DFT results

At the DFT (PBEsol) level, a (11-20) slab of trigonal LaAuAsH in P3m1, trigonal (13.0 Å thick film) shows a conduction band minimum below the vacuum level of 4.01 eV.